Calculated properties

[HSE06] Pb4Po3Sr12Te13 in No. 229: calculated minimum direct band gap = 1.86 eV